Computed values

| Compound | Symmetry | Functional | Atomic volume [Å³ per atom] |
|---|---|---|---|
| tetragonal Cu5Zn4In | P4/mmm, #123 | MACE-MPA-0 (machine-learned potential) | 13.8 |